With DFT (r2SCAN), we obtain for ordered Ta₀.₅Nb₀.₅Al₃ (space group P4/mmm) a net moment of 0.00 μB per atom.